- diffusion of Si along the (20-21)[1-210] symmetric tilt GB in hcp Ru: DFT (PBEsol) (remark: the same calculation in r2SCAN missed its lab check) diffusion barrier of the Si_RuV_Ru pair along [1-210] 1.37 eV, diffusion barrier of the Si_RuV_Ru pair along [10-1-4] 2.65 eV